antifluorite Rb2Te [Fm-3m] was studied in PET-MAD-S 1.6 (machine-learned potential), where its lowest zone-centre optic mode frequency (negative when imaginary) equals 72.78 cm-1.